Task: estimate the HSE06 result for CdGe15Si16S48 [P1].
Answer: theoretical Eg 2.91 eV

Experiment gives HgSe (F-43m) a density of 8.239 g/cm³ (tiemannite, calculated from X-ray cell).
Q: What does HSEsol give for tiemannite (mercury selenide)?
A: The density is 8.19 g/cm³ and the energy above the convex hull of competing phases is -196 meV atom⁻¹.

Q: What does r²SCAN+rVV10 give for a (100)-oriented surface of SnC6P2H18Cl4 [P2_1/c, No. 14]?
A: The surface formation energy is 0.11 J/m2.

Q: What does BEEF-vdW, on RPBE's structures give for the (110) surface of SmCo9Si4 [I4/mcm]?
A: The E_ads(H) from BEEF-vdW is -0.71 eV, the E_ads(S) from BEEF-vdW is -2.64 eV and the BEEF-vdW adsorption energy of H relative to that of S is 1.93 eV.